Q: What does HSE06-D3(BJ)//r2SCAN+rVV10 give for the reaction SiCl4 → SiCl3* + Cl* on amorphous Si2N2O with 1.7 NH2, 3.4 OH and 3.4 NH per nm² (1.18 nm² cell) (remark: not checked against measurements; its edge-sharing tetrahedra may be unusually reactive; one patch of a glass that a learned potential made; the slab has a lower form)?
A: The E(adsorbed products) − E(separated reactants) is -1.49 eV.

Q: What does r²SCAN give for an O atom (bonded to 1 In and 3 Zn; 3.29 Å from the defect) at interstitial H (charge +1; as a hydroxyl; nearest metals In at 2.5 Å, In at 2.6 Å, Zn at 2.7 Å, In at 2.8 Å and Zn at 2.8 Å) in amorphous 1:1:2 indium-gallium-zinc oxide (remark: such values missed their lab check; a learned potential made the glass)?
A: The ¹⁷O C_Q is 4.09 MHz and the EFG asymmetry parameter η is 0.36.

Q: What does r2SCAN+rVV10//rev-vdW-DF2 give for the surface reaction NO(ads) → N(ads) + O(ads) on Al/Ni-terminated NiAl(110) (remark: the same calculation in rev-vdW-DF2 missed its lab check)?
A: The activation energy from the adsorbed reactant is 0.28 eV.

Q: What does HSE give for the point defect V_Si in hafnon (HfSiO4) (charge -2, spin 1, about C2 symmetry, nucleus: O with 2 Hf at 1.93 to 1.98 Å, 2.58 Å from the atom with the most spin, mean of 2 alike) (remark: this charge is never the stable one)?
A: The p-projected spin magnetization within the atom's PAW sphere is 0.029 electrons.

Task: estimate the r²SCAN result for the P6₃mc phase of ZnO with 1.39% of its zinc atoms replaced by zirconium (5.9×10²⁰ cm⁻³) (non-SOC calculation, ordered array of neutral impurities, host at its undoped r2SCAN lattice constants) (remark: the same calculation in HSE06 missed its lab check).
Answer: Burstein–Moss shift ΔE_BM (undoped host, rigid bands, same electron concentration) 1.353 eV, rigid-band electron optical effective mass of the undoped host at equal carrier density 0.470 m_0 and unscreened ħω_p (undoped host, rigid bands, same electron concentration) 1.86 eV

Q: What does HSE06 on r2SCAN+rVV10 geometries give for a free-standing (001) film of 4 cation layers cut from tetragonal (P42/nmc) Hf0.5Zr0.5O2 (indexed on a 3.6 × 3.6 × 5.2 Å cell, Hf and Zr in alternate planes, bare) (remark: not checked against measurements; it may have no barrier to the lower form; only metastable; the k-mesh can miss a band edge)?
A: The VBM depth below the mean vacuum level of the two faces is 8.34 eV, the average electron affinity (EA) of the top and bottom surfaces is 3.12 eV and the calculated band gap (counting any surface states) is 5.23 eV.

Task: estimate the LAK result for orthorhombic CaGa (space group Cmcm, #63) (r2SCAN cell and atomic positions, with b > c > a) (remark: the lattice has imaginary phonons at 295 K in one or more functionals).
Answer: ballistic conductance per unit area across the (001) plane 0.287 ×10¹⁵ S/m², ballistic conductance per unit area across the (100) plane 0.613 ×10¹⁵ S/m², ballistic conductance per unit area across the (010) plane 0.203 ×10¹⁵ S/m², ballistic conductance per unit area across the (110) plane 0.588 ×10¹⁵ S/m², ballistic conductance per unit area across the (101) plane 0.488 ×10¹⁵ S/m² and ballistic conductance per unit area across the (011) plane 0.298 ×10¹⁵ S/m²

Q: What does RPBE-D3//r2SCAN+rVV10 give for atomic Cl adsorbed on chlorinated monoclinic HfO2(-111), with 2.3 terminal Cl and 6.9 bridging Cl per nm² (adsorbate density 0.76 nm^-2) (remark: not checked against measurements)?
A: The adsorption energy (negative if bound) is -0.50 eV and the adsorption energy referenced to half a gas-phase Cl2 molecule is 0.79 eV.

Q: What does DD-r2SCAN give for a nearest-neighbor Mg_Si–Sn_Si pair in α-quartz SiO2 (space group P3_221, #154) (spin magnetic moments of 1 and 0 μB in charge states -1 and -2, respectively, metastable in charge state -2)?
A: The ΔQ (-1/-2) is 9.61 amu^½ Å and the ΔR_max between charge states -1 and -2 is 0.61 Å.

Q: What does HSE06 on r2SCAN geometries give for an O atom (bonded to 2 Ga and 2 Zn; 3.72 Å from the defect) at an O vacancy (charge +2; the missing O was bonded to 1 In, 1 Ga and 1 Zn; nearest metals Ga at 2.3 Å, In at 2.5 Å, Zn at 2.7 Å, Ga at 2.7 Å and Ga at 3.2 Å) in amorphous-phase InGaZnO4 (remark: such values missed their lab check; a learned potential made the glass; the sign means little, as η is near 1)?
A: The ¹⁷O C_Q is -3.50 MHz.

Q: What does r2SCAN + Landauer transport give for the MnP-type NiSi (011) twin boundary with S in place of Ni (solute coverage 3.01 atoms/nm²) (remark: this method missed its lab check on pure metals' clean boundaries; the solute changed the boundary's structure; may not be converged)?
A: The added area-specific resistance vs. the undoped boundary is 0.75 fΩ m², the AR is 2.59 fΩ m², the average probability of electron reflection is 59.3 % and the G/A (Landauer) is 0.2289 ×10¹⁵ S/m².

Task: estimate the scalar-relativistic MP2 result for an isolated Nb⁰–Re⁰ atom pair (lowest-energy state found, zero impact parameter, as a function of c.m. collision energy) (remark: not checked against measurements; lacks spin-orbit coupling, which matters here; less sure, as one determinant describes the pair poorly).
Answer: minimum internuclear distance at a collision energy of 100 eV 1.144 Å

Task: estimate the HSE06 (partly with r2SCAN force constants) + T-matrix and Boltzmann transport result for Zn on Be's site in wurtzite BeO (space group P63mc) (charge -2, no free-carrier scattering, 1e20 defects/cm³) (remark: the same calculation in r2SCAN missed its lab check on dopants that give free carriers).
Answer: mean rate of pure mass-difference scattering of phonons by defects at 3 THz 3.0 ns⁻¹, mean rate of pure mass-difference scattering of phonons by defects at 4 THz 16 ns⁻¹, mean rate of pure mass-difference scattering of phonons by defects at 6 THz 340 ns⁻¹, mean rate of pure mass-difference scattering of phonons by defects at 8 THz 120 ns⁻¹, mean rate of pure mass-difference scattering of phonons by defects at 12 THz 52 ns⁻¹ and mean rate of pure mass-difference scattering of phonons by defects at 16 THz 74 ns⁻¹

Q: What does rev-vdW-DF2 give for the reaction Ru(cymene)(chd)* + O* → Ru(cyclo[CH2CHCHCHCHCH])(cymene)* + OH* on Ru(0001) (chd: 1,3-cyclohexadiene, cymene: p-cymene)?
A: The length of the breaking C-H bond in the transition state is 1.62 Å, the d_TS(H-O), forming bond is 1.07 Å, the transition-state imaginary-mode wavenumber with immobile slab atoms, sign dropped is 351 cm-1, the Q_ads^TS (Bader, net) is -0.44 e and the ZPE(TS) − ZPE(reactant state) is -0.07 eV.

Task: estimate the TASK result for an O vacancy near the interface of Hf0.5Zr0.5O2/SiO2 on Si(001) (2.3 Å into the amorphous SiO2 from interface 3, the second interface of SiO2 with Hf0.5Zr0.5O2, at a site bonded to 2 Si) (remark: one site in one model; includes a wider rearrangement of the stack; not converged with the cell's size; the same calculation in HSE06 missed its lab check).
Answer: effective correlation energy U for defect charge q = +1 -1.63 eV

Task: estimate the LAK on r2SCAN geometries result for a Zn atom (neighbours O at 1.91, 1.93, 1.94 and 2.03 Å; nearest metal Zn at 2.91 Å; 4.03 Å from the defect) at interstitial H (charge 0; as H on metal; nearest metals Zn at 1.7 Å, Zn at 1.8 Å, Zn at 2.1 Å, Ga at 3.3 Å and Ga at 3.5 Å) in amorphous oxide of Ga and Zn in the atomic ratio 2:1 (remark: a learned potential made the glass; this form is never the stable one in HSE06).
Answer: local s spin magnetization inside the PAW sphere -0.003 electrons, p-projected spin density integrated over the atomic PAW sphere -0.002 electrons and l = 2 spin population in the atom's PAW augmentation sphere 0.010 electrons